{"formula": "near-surface B diffusion into the Al-terminated Al3Ti(110) slab", "case": "1.4 B atoms/nm², from its most stable site up to 2.15 Å deep to that 2.15 to 5 Å deep", "xc": "BEEF-vdW + harmonic transition-state theory on rescaled rev-vdW-DF2 geometries and vibrations", "remark": "not checked against measurements", "log₁₀(k/s⁻¹) at 200 °C": -1.7, "log₁₀(k/s⁻¹) at 300 °C": 0.9, "log₁₀(k/s⁻¹) at 400 °C": 2.7}
{"formula": "bare buckled-dimer Ge(100), p(2×2) cell, following sulfur adsorption to 1.6 × 10¹⁴ cm⁻²", "case": "1.28 nm² cell", "xc": "HSE06//r2SCAN+rVV10", "remark": "a rebuilt layer, which a real surface needn't reach; r2SCAN+rVV10 missed its lab check on level shifts", "highest occupied state of the slab's upper half relative to the vacuum level [eV]": -5.27, "CBM of the slab's upper half vs. vacuum [eV]": -4.29}